## Cu grain-boundary diffusion in the (202̄1)[12̄10] symmetric tilt GB of HCP Ru
r²SCAN results
remark: this method missed its lab check
Cu_Ru–V_Ru pair migration barrier along [12̄10]: 1.26 eV
Cu_Ru–V_Ru pair migration barrier along [101̄4̄]: 2.57 eV